Calculated properties

r2SCAN+rVV10 gives the reaction Zr* + 4 F* + 2 N2H4(g) → ZrF4(N2H4)2(g) at the added Zr atom (originally bonded to 6 F) on β-ZrF₄(100) carrying one extra ZrF₄ formula unit (1.54 nm^2 surface supercell) (remark: not checked against measurements) an overall reaction energy per atom removed of -0.21 eV.